crystal, system, method, remark, result
bare silicon (100) with p(2×2) dimer buckling, "one impact of a neutral 5 eV H atom, incident along the normal, aimed at a point 0.1 Å from the highest Si atom, on a line that passes 0.10 Å from Si at the top and 1.82 Å from Si 1.4 Å below the top, slab at 0 K, depths below the host's highest atom, negative above it", r²SCAN molecular dynamics, "one trajectory, not a mean", potential energy change ΔV at 10.5 fs along the trajectory -1.80 eV; potential energy change ΔV at 12.5 fs along the trajectory -0.36 eV; potential energy change ΔV at 14.7 fs along the trajectory -0.01 eV; potential energy change ΔV at 57.7 fs along the trajectory 0.28 eV
α-cristobalite SiO2(101) with 2.4 OSiMe3 and 2.4 OH per nm², "etch step (*O)Si(CH3)3 + COF2(g) → (*O)SiF(CH3)2 + CH3(COF)(g) (COF2 replacing CH3), 1.63 nm² cell", HSE06-D3(BJ)//r²SCAN+rVV10, r2SCAN+rVV10 missed its lab check on barriers; the saddle may be that of another motion, "activation barrier relative to the adsorbed state 1.68 eV; energy of the TS referenced to the separated reactants 1.42 eV; reverse reaction barrier with the products still adsorbed 3.86 eV; highest overall barrier between any state and a later state, with the desorption step counted 1.68 eV"